Simulation summary

We ran r2SCAN on hcp Mg (pressurized to 1.5 GPa) (remark: doubtful) and found that its near-Fermi-level density of states (DOS, window half-width ≈ 0.2 eV) is 0.324 states/eV per atom.
When K2TaNbO6 (space group #99) ((001)-plane biaxial strain: +2%) is calculated with PBE, the out-of-plane strain normal to (001) is -1.924 %.